Simulation summary

amorphous oxide with a metal composition of In:Ga:Zn = 10:1:1, O atom (bonded to 4 In; 3.32 Å from the defect) at interstitial H (charge +1; as a hydroxyl; nearest metals Zn at 2.5 Å, In at 2.8 Å, In at 2.9 Å, In at 3.0 Å and In at 3.0 Å)
functional: r2SCAN meta-GGA
remark: such values missed their lab check; a learned potential made the glass; the structure isn't a minimum in HSE06; includes a lasting rearrangement of the glass
C_Q(¹⁷O): 1.45 MHz
EFG tensor asymmetry: 0.84

amorphous oxide with a metal composition of In:Ga:Zn = 1:3:2, O atom (bonded to 1 In and 2 Ga at 1.86 to 2.21 Å), quenched sample no. 8, free of defects
functional: HSE06 on r2SCAN geometries
remark: such values missed their lab check; a learned potential made the glass
C_Q(¹⁷O): 3.98 MHz

a-In-Ga-O (cation ratio In:Ga = 1:2), O atom (bonded to 3 Ga; 2.91 Å from the defect) at an O vacancy (charge 0; the missing O was bonded to 3 Ga; nearest metals Ga at 1.6 Å, Ga at 1.7 Å, Ga at 2.3 Å, Ga at 2.9 Å and Ga at 3.1 Å)
functional: HSE06 on r2SCAN geometries
remark: such values missed their lab check; a learned potential made the glass
C_Q(¹⁷O): 6.04 MHz

amorphous oxide with a metal composition of In:Ga:Zn = 2:1:3, O atom (bonded to 4 In; 3.06 Å from the defect) at an O vacancy holding one H (charge -1; as H on metal; the missing O was bonded to 2 In and 2 Zn; nearest metals Zn at 1.7 Å, In at 1.8 Å, Zn at 2.0 Å, In at 2.4 Å and In at 3.5 Å)
functional: LAK on r2SCAN geometries
remark: such values missed their lab check; a learned potential made the glass; it may ionize in a larger cell; metals trap two of the electrons, and in HSE06 such forms are almost never as stable as charge +1
C_Q(¹⁷O): 1.31 MHz